DFT results

Calculations on a (001) film of Ir6NiGa5 (about 13 Å thick ({110} on the underlying cubic axes), with Cd for the outermost Ga) with DFT (PBEsol) yield a work function φ of 5.0 eV.
With DFT (PBEsol), we obtain for a (11-20) slab of Pt2Ag (~12 Å slab cut parallel to {110} of the cubic parent structure, with Li occupying the outermost Ag sites) a work function φ of 4.5 eV.
With HSE06 hybrid DFT, we obtain for the (11-20) surface of ordered Sr0.5Ca0.5AuZn (P-3m1) (slab thickness = 6.8 Å) a work function φ of 3.3 eV.
Calculations on the (001) surface of Pd6Au3In2Sb (Immm) (slab thickness = 6.4 Å) with r2SCAN meta-GGA yield a work function φ of 4.6 eV.